First-principles data

Calculations on 2H-silicon carbide [P63mc, #186] (B4-type starting model) with GFN1-xTB (tight binding) yield a ΔE (vs. P3m1 phase) of 28.67 meV atom⁻¹.